Calculated properties

| Crystal | System | Method | Remark | Result |
|---|---|---|---|---|
| gaseous SbO2Br | name: bromodioxoantimony | G0W0@ωB97X-D3(BJ)//ωB97X-D3(BJ) | not checked against measurements | BE of occupied level 2 (levels counted from the highest, degeneracies grouped) 11.6 eV; BE of occupied level 3 (levels counted from the highest, degeneracies grouped) 12.1 eV; BE of occupied level 4 (levels counted from the highest, degeneracies grouped) 13.4 eV; BE of occupied level 5 (levels counted from the highest, degeneracies grouped) 13.5 eV; BE of occupied level 6 (levels counted from the highest, degeneracies grouped) 14.2 eV; BE of occupied level 7 (levels counted from the highest, degeneracies grouped) 17.8 eV |
| non-crystalline In–Ga–Zn oxide with [In]:[Ga]:[Zn] = 2:3:1 | O atom (bonded to 3 In; to 3 In and 1 Zn without the defect; 2.33 Å from the defect) at an O vacancy (charge +2; the missing O was bonded to 4 In; nearest metals In at 2.0 Å, In at 2.3 Å, In at 2.3 Å, In at 2.4 Å and Ga at 3.8 Å) | HSE06 on r2SCAN geometries | such values missed their lab check; a learned potential made the glass; includes a lasting rearrangement of the glass | ¹⁷O quadrupolar coupling constant C_Q 5.26 MHz |